crystal	symmetry	functional	result
K6ZrTi2O9	Cm, #8	DFT-r2SCAN	formation energy -2.66 eV per atom
Li15Cu8Sn6	R-3m, #166	DFT-r2SCAN	smallest eigenvalue of the plasma frequency tensor 3.91 eV; solar absorptivity of a planar surface 33 %; plasmonic figure of merit −ε′/ε″ at 633 nm 1.51; optical reflectivity at a wavelength of 633 nm 72 %; T_vis (daylight, 10 nm thick film) 62 %; polarization contrast in reflectance at 633 nm 8 points